Calculated properties

Formula & Symmetry & Method & Remark & Result & lab value \\
\hline
ZrMo$_2$O$_8$(001) [C2/c]/AlP(110) [F$\bar{4}$3m] stack & - & r2SCAN+rVV10 & - & separation work 1.07 J/m2; shortest film–substrate distance 1.70 Å; interface dipole barrier 0.205 eV & - \\
Fm-3m VN(100) on Pnma YAlO3(001), fit 2 & - & r2SCAN+rVV10 & this method failed a lab check: work of separation & separation work 1.70 J/m2 & - \\
Cd$_{0.875}$Zn$_{0.125}$Se–Mg$_{0.3125}$Cd$_{0.6875}$Se heterointerface, strained to GaSb (110) & - & HSE06+SOC & - & conduction band lineup (Mg0.3125Cd0.6875Se measured from Cd0.875Zn0.125Se) 0.296 eV; valence band lineup (Cd0.875Zn0.125Se measured from Mg0.3125Cd0.6875Se) 0.206 eV; computed band gap E$_g$ of Cd0.875Zn0.125Se 1.40 eV; computed band gap E$_g$ of Mg0.3125Cd0.6875Se 1.90 eV & - \\
Os(10$\bar{1}$0) [P6$_3$/mmc]/TiN(100) [Fm$\bar{3}$m] stack & - & r2SCAN+rVV10 & - & separation work 3.13 J/m2; shortest film–substrate distance 2.14 Å; contact potential difference 2.33 eV & - \\
HoRh(110) [Pm$\bar{3}$m]/YB$_2$(10$\bar{1}$1) [P6/mmm] stack & - & r2SCAN+rVV10 & - & separation work 3.00 J/m2; shortest film–substrate distance 2.64 Å; contact potential difference 0.473 eV & - \\
NdPt$_2$(111) [Fd$\bar{3}$m]/ZrSe$_2$(0001) [P$\bar{3}$m1] stack & - & r2SCAN+rVV10 & this method failed a lab check: work of separation & separation work 1.52 J/m2 & - \\
cubic MgNi$_4$Ga$_3$ & Im$\bar{3}$m, no. 229 & r²SCAN & - & E$_{form}$ -0.34 eV atom⁻¹ & - \\
monoclinic Ni$_3$Te$_2$ & P2$_1$/m, no. 11 & r2SCAN+rVV10 & - & theoretical density 8.44 g/cm³; decomposition energy ΔE$_d$ (compound minus competing phases) 9 meV/atom; cohesion energy 4.11 eV atom⁻¹; DOS at E$_F$ 0.77 per eV per atom & - \\
Co$_2$MnSi(110) [Fm$\bar{3}$m]/PdHg(110) [P4/mmm] stack & - & r2SCAN+rVV10 & - & separation work 2.71 J/m2; shortest film–substrate distance 2.32 Å; contact potential difference 0.237 eV & - \\
BaSrTi$_2$O$_6$(110) [I4mm] [perovskite (100)]/Ba$_2$MgWO$_6$(100) [Fm$\bar{3}$m] interface & - & r2SCAN+rVV10 with HSE06 band edges & - & valence band lineup (BaSrTi$_2$O$_6$ measured from Ba$_2$MgWO$_6$) 0.485 eV; conduction band lineup (BaSrTi$_2$O$_6$ measured from Ba$_2$MgWO$_6$) -0.499 eV & - \\
P63/m Si3N4(10-10) on P21/c Ca3WO6(10-1) & - & r2SCAN+rVV10 with HSE06 band edges & - & valence band lineup (Si$_3$N$_4$ measured from Ca$_3$WO$_6$) 1.91 eV; conduction band lineup (Si$_3$N$_4$ measured from Ca$_3$WO$_6$) 3.08 eV & - \\
BaMoO$_3$(111) [Pm$\bar{3}$m]/Nb$_5$Si$_3$(101) [I4/mcm] stack & - & r2SCAN+rVV10 & - & separation work 3.54 J/m2; shortest film–substrate distance 2.03 Å; contact potential difference -0.0355 eV & - \\
MoSeTe/PtSeS vdW heterojunction & - & r2SCAN+rVV10 with HSE06 band edges & this method failed a lab check: barrier for holes & valence band lineup (PtSeS measured from MoSeTe) -1.52 eV & - \\
amorphous SiO$_2$/HfO$_2$ gate stack with 75% Nb–25% B oxide dipole layer & - & r²SCAN & a learned potential made the glass & ΔV$_{th}$ -0.247 V; extra thickness 3.07 Å; energy per cation relative to the crystalline oxide 0.024 eV & - \\
Si(111) [Fd$\bar{3}$m]/Ga$_2$O$_3$(0001) [R$\bar{3}$c] interface & - & r2SCAN+rVV10 with HSE06 band edges & - & valence band lineup (Si measured from Ga$_2$O$_3$) 4.32 eV; conduction band lineup (Si measured from Ga$_2$O$_3$) 0.803 eV & the interface of Si with Ga2O3 (amorphous): valence band offset 3.5 eV (Si's edge is the higher, amorphous Ga2O3, by PLD, XPS Kraut method), conduction band offset 0.2 eV (Ga2O3's edge is the higher, amorphous Ga2O3, by PLD, XPS Kraut method) \\
tetragonal Cd$_2$GeSiAs$_4$ & I$\bar{4}$, no. 82 & r2SCAN+rVV10 & - & E$_{form}$ -0.16 eV atom⁻¹ & - \\
PtSe$_2$/MoTe$_2$ vdW heterojunction & - & HSE06 with r2SCAN's spin-orbit shift & - & computed band gap E$_g$ of MoTe$_2$ 1.37 eV; computed band gap E$_g$ of PtSe$_2$ 1.74 eV & - \\
TiN(001) on SiO2(0001) (quartz structure) & - & r2SCAN+rVV10 with HSE06 band edges & - & electron barrier height 0.706 eV & - \\
film of Pd(111) on Sr-terminated SrHfO$_3$(010) (orthorhombic perovskite structure) & - & r2SCAN+rVV10 & - & interfacial distance 2.35 Å & - \\
Ir(001) on LaAlO3(10−14) (rhombohedral perovskite structure) & - & r2SCAN+rVV10 & this method failed a lab check: a work of adhesion's change between two substrates & ideal work of separation (W$_{sep}$) 1.60 J/m2; work of adhesion W$_{ad}$ (at most 2γ_metal) 1.60 J/m2; Young contact angle θ$_Y$ 123 degrees & - \\
Sb(0001) [R$\bar{3}$m]/MoN(11$\bar{2}$0) [P6$_3$mc] stack & - & r2SCAN+rVV10 & - & separation work 1.44 J/m2; shortest film–substrate distance 2.76 Å; contact potential difference 0.0841 eV & - \\
In(101) [I4/mmm]/PdHg(110) [P4/mmm] stack & - & r2SCAN+rVV10 & - & separation work 1.67 J/m2; shortest film–substrate distance 2.76 Å; contact potential difference -0.509 eV & - \\
P63/m Si3N4(10-10) on P63/mmc AgCoO2(0001) & - & r2SCAN+rVV10 with HSE06 band edges & - & valence band lineup (Si$_3$N$_4$ measured from AgCoO$_2$) -0.531 eV; conduction band lineup (Si$_3$N$_4$ measured from AgCoO$_2$) 2.46 eV & - \\
LaOBr(001) [P4/nmm]/Ca$_4$As$_2$O(001) [I4/mmm] stack & - & r2SCAN+rVV10 & - & separation work 0.262 J/m2; shortest film–substrate distance 3.30 Å; interface dipole barrier -0.119 eV & - \\